Calculated properties

Task: estimate the DFT (r2SCAN) result for La$_2$Ru$_2$Al intermetallic (space group Immm).
Answer: atomic volume 21.9 Å³ per atom

Q: What does DFT (r2SCAN) give for the calcium copper silicide CaCu$_2$Si (space group P6$_3$/mmc)?
A: The atomic volume is 17.7 Å³ per atom.

Task: estimate the DFT (r2SCAN) result for the silver copper mercury iodide AgCuHgI$_4$ (space group I-4).
Answer: atomic volume 36.3 Å³ per atom

Q: What does PBE give for the Rh-on-Ir(111) slab (strain +1%, temperature 150 °C)?
A: The center of the d band is -1.98 eV, the minimum exchange energy with the second layer is 0.00 eV, the energy of adsorption of CO on the surface is -1.86 eV and the C–O stretching wavenumber of CO adsorbed at a top site is 2025 cm-1.

Task: estimate the r²SCAN+rVV10 result for a (111) slab of thallium actinium telluride TlAcTe$_2$ (space group Fm-3m).
Answer: surface energy γ 0.46 J m⁻²

Q: What does DFT (r2SCAN) give for ScOCl (space group Pmmn)?
A: The ε$_{elec}$ from r2SCAN is 3.33.

Task: estimate the DFT (r2SCAN) result for the potassium neodymium titanium oxide KNdTi$_2$O$_6$ (space group Amm2).
Answer: atomic volume 15.4 Å³ per atom

Q: What does DFT (PBE) give for H3CO–Si(NH)(O)–O–Si–CCH dimers at +2% strain?
A: The steric and strain contribution to the energy is 0.66 eV per dimer.